Calculated properties

HSE06 predicts that L12 Pt3In [Pm-3m, No. 221] has a calculated band gap of 0.0 eV. Measurements on Pt3In (Pm-3m) find a band gap of 0 eV (Cu3Au type, a metal, no gap).

HSE06 predicts that orthorhombic Ag1 Au4 Sn3 [Pmm2, No. 25] (+1% [001] uniaxial strain) has a calculated band gap of 0.0 eV.